| formula | symmetry | system | functional | remark | lattice thermal conductivity at 300 K (perpendicular to c) [W/(m K)] | lattice thermal conductivity at 300 K (along c) [W/(m K)] |
|---|---|---|---|---|---|---|
| 4H-SiC | P63mc | Ge on Si's site, 4H polytype, hexagonal (h) Si site, neutral, 1e20 defects/cm³ | r2SCAN + T-matrix and Boltzmann transport | this method missed its lab check | 233 | 204 |